First-principles data

Pt₂Al₃ (P3̄m1) | GGA-PBEsol | cell volume per atom: 16 Å³ per atom
Cu₃AsS₄ (I4̄2m), gallium dopant on a copper site (Ga(Cu)) (site 1 of 2), site fraction 1/12 | GGA-PBEsol | energy of substitution: -0.2 eV
MnMgLi₂F₆ (R3), neutral manganese-on-magnesium antisite defect (Mn(Mg)), supercell size: 40 atoms | r2SCAN meta-GGA | calculated width of the largest electronic gap close to EF: 3.454 eV | calculated energy separation between the highest filled and lowest empty states: 3.454 eV
MnCaBaTe₃ (Cmcm), arsenic dopant on a tellurium site (As(Te)) (6-fold site), site fraction 1/18 | GGA-PBEsol (remark: not the ground state) | energy of substitution: 0.9 eV
Ni₂PdGe₂ (P1), indium dopant on a palladium site (In(Pd)) (12-fold site), site fraction 1/6 | r2SCAN meta-GGA | cell length a: 3.703 angstrom | b lattice parameter: 5.289 angstrom | lattice parameter c: 7.005 angstrom | ⟨d⟩ from the doped site to its 12 NNs: 2.813 angstrom | relative change in volume per atom: 2.182 %
TiW2Mn (F-43m), (110) surface, 8.6 Å film | rMS-RPBEl | E_vac − EF: 4.6 eV
Hf2ZrC3 (I4/mmm) | DFT-LDA | N(E) within ~0.2 eV of EF: 0.143 states/eV per atom
ZrSn3S7Se (Pm), sheet, 1 layer | r2SCAN+D3(BJ) | E_f: -0.8 eV per atom
Cd2SnO4 (Pbam), V substituting for Sn, 1 in 4 | HSE06 hybrid DFT | cell length a: 5.544 angstrom | b lattice parameter: 9.892 angstrom | lattice parameter c: 3.172 angstrom | ⟨d⟩ from the doped site to its 6 NNs: 1.971 angstrom | relative change in volume per atom: -1.897 %
HfMoGe (Pnma), (100) surface, 3.5 Å film | HSE12s | N(E) within ~0.2 eV of EF: 0.662 states/eV per atom
NiAs-type palladium monotelluride, neutral vacant palladium site (Va(Pd)), supercell size: 32 atoms | optB88-vdW | N(E) within ~0.4 eV of EF: 0.536 states/eV per atom
chalcopyrite CuAlS2 (I-42d), B substituting for Al, 25% B | r2SCANh | calculated width of the largest electronic gap close to EF: 2.876 eV | calculated energy separation between the highest filled and lowest empty states: 2.876 eV; vs experiment: undoped CuAlS2 (chalcopyrite, I-42d): band gap = 3.5 eV
TaMo7Ga4C4 (Aem2), far pair | HSE12s | N(E) within ~0.4 eV of EF: 0.457 states/eV per atom
AuCaSrO₂Cl (P2/m) | GGA-PBEsol | cell volume per atom: 20 Å³ per atom
dizirconium silicide (I4/mmm), (1 0 0)-oriented surface, 3.9 Å thick | r2SCAN meta-GGA | N(E) within ~0.2 eV of EF: 1.246 states/eV per atom
V7PbAl4C4 (Cm), far pair | GGA-PBEsol | N(E) within ~0.4 eV of EF: 0.618 states/eV per atom